Computed values

We ran r2SCAN+U on the (001) surface of LaMoO₃ (space group Pnma) and found that its surface energy is 1.51 J/m2.
We ran r2SCAN on the (11̄0) surface of VAsO₅ (vanadyl arsenate) (space group P1) and found that its surface energy is 0.17 J/m2.